Simulation summary

ordered In0.5Ga0.5Se in #51
functional: DFT-LDA
hole effective mass (harmonic mean over directions): 0.169 mₑ